| formula | space group | case | method | remark | result |
|---|---|---|---|---|---|
| Sb2S2Te | R3m | sheet, 1 layer | vdW-DF3-opt2 | - | hole mass (harmonic mean over directions) 0.530 m_e |
| MnAu8Cu2 | - | (110) film, about 8 Å thick (on the ordered crystal's own axes) | HSE06 | - | work function 4.66 eV |
| tetragonal Al₃Au₄ | I4/mmm | neutral interstitial hydrogen, relative to the pure elements, supercell of 35 atoms | PBEsol | - | formation energy 0.94 eV |
| stannite ZnCu₂SiTe₄ | I-42m | zinc-site gold, substituted fraction x = 1/4 | HSE06 | doubtful: it includes the strain energy of another functional's geometry | substitution energy 1.29 eV |
| cubic IrBaGe(001) slab | P2₁3 | 10.1 Å thick layer | vdW-DF | doubtful: it includes the strain energy of another functional's geometry | surface energy 0.96 J/m² |
| orthorhombic Pt₂RuZr₆Si₆ | Immm | - | vdW-DF2 | doubtful: it includes the strain energy of another functional's geometry | formation energy -0.68 eV per atom |
| monoclinic ThBaCs₂S₄ | P2/m | neutral cesium vacancy defect (site 1 of 2), relative to the pure elements, supercell of 32 atoms | PBEsol | - | formation energy 3.10 eV |
| monoclinic RuNi₃W | Cm | - | r2SCAN | - | density of states within about 0.4 eV of the Fermi level 1.178 states/eV per atom; energy of mixing from WNi4 and WRu4 in the I4/m structure 53.55 meV/atom |
| monoclinic Ga₂In₂AgLi₂NaS₈ | C2 | - | RS-DDH | - | calculated band gap 3.21 eV |
| monoclinic TlLiCl₄ | C2/m | - | r²SCAN+D3(BJ) | - | lattice constant a 13.21 Å; lattice constant b 3.855 Å; lattice constant c 6.358 Å |
| trigonal neptunium trihydride (NpH₃) | P-3m1 | neutral hydrogen vacancy defect (site 1 of 3), calculated in a cell of 48 atoms | PBEsol | - | mean outward shift of the defect site's first shell of neighbours 0.011 Å; largest shift of a host atom 1.875 Å |
| Ca2Bi2O7 | Imma | Ti substituting for Bi (site 2 of 2), 1 in 8 | r²SCAN+rVV10 | doubtful: it includes the strain energy of another functional's geometry | substitution energy -5.71 eV |
| monoclinic Al₈Ni₄Mg | C2/m | neutral antisite nickel on the aluminum sublattice (14-fold site), calculated in a cell of 26 atoms | HSEsol | - | density of states within about 0.4 eV of the Fermi level 0.291 states/eV per atom |
| orthorhombic Bi₄Pd₃NiZr₄ | Fmm2 | - | r²SCAN+D3(BJ) | - | mean distance from Pd to its 9 nearest neighbours 2.770 Å |
| In2Al3N5 | C2 | neutral N vacancy (next to 2 Al and 2 In), 30-atom cell, from the pure elements | PBEsol | - | formation energy 3.31 eV |
| trigonal La₃As₂S(10-10) slab | P-3m1 | 11.1 Å thick layer | HSE06 | - | calculated band gap 0.00 eV |
| tetragonal Ni₂CuMg₅O₈ | P4/mmm | neutral oxygen vacancy defect (next to 2 Cu and 4 Mg), calculated in a cell of 32 atoms | r2SCAN | - | mean outward shift of the defect site's first shell of neighbours 0.036 Å; largest shift of a host atom 0.126 Å |
| Sr4Mg3Al | P4/mmm | neutral Mg-on-Sr antisite (8-fold site), 32-atom cell, from the pure elements | PET-MAD-S 1.6 (machine-learned potential) | - | formation energy 0.29 eV |
| hexagonal Hf₃N(11-20) slab | P6₃22 | 13.8 Å thick layer | HSE06 | - | work function 3.34 eV |
| tetragonal GaPtIrMn | I-4m2 | neutral antisite platinum on the gallium sublattice, calculated in a cell of 32 atoms | r2SCAN | - | mean outward shift of the defect site's first shell of neighbours 0.015 Å; largest shift of a host atom 0.099 Å |
| monoclinic Bi₂PdRhBa | P2₁/m | - | PBEsol | - | lowest optical phonon at the zone centre (negative if imaginary) 32.02 cm⁻¹ |
| orthorhombic Ni₅Mn(010) slab | Cmmm | 15.7 Å thick layer | HSE06 | - | calculated band gap 0.00 eV |
| Ta3Si5C8 | P3m1 | Nb substituting for Ta (site 1 of 3), 16.7% Nb | PBEsol | - | density of states within about 0.4 eV of the Fermi level 0.321 states/eV per atom |
| triclinic AlAuClBr₃ | P1 | - | r²SCAN+D4 | - | mean electron effective mass 0.44 electron masses |
| rhombohedral BiMg₅(10-10) slab | R32 | 9.6 Å thick layer | PBEsol | - | work function 3.53 eV |
| rhombohedral Mn₇Nb₆(10-11) slab | R-3m | 8.2 Å thick layer | r2SCAN | doubtful | net magnetic moment 1.01 μB per atom |
| tetragonal ordered La₄Ge₂.₅Sn₀.₅ | I-4 | germanium-site silicon (site 1 of 2), substituted fraction x = 1/10 | vdW-DF2 | - | density of states within about 0.4 eV of the Fermi level 0.588 states/eV per atom |
| rhombohedral Al₃InP₃Sb(11-20) slab | R3m | 8.1 Å thick layer | HSEsol | - | ionization potential 5.59 eV |
| TiMnPtAl | F-43m | - | PBEsol+SOC | - | calculated band gap 0.23 eV |
| orthorhombic ordered Mg₀.₅Cd₀.₅O(010) slab | Pmmn | 4.5 Å thick layer | r²SCAN+D3(BJ) | - | electron affinity 3.25 eV |
| trigonal Sn₂WTi₇C₄P₂ | P3m1 | middle dopant–dopant configuration | r2SCAN | - | density of states within about 0.4 eV of the Fermi level 0.391 states/eV per atom; interaction energy of the pair (negative for attraction) 0.008 eV |
| ThOPo | P4/nmm | sheet, 1 layer | HISS | - | electron affinity 4.07 eV |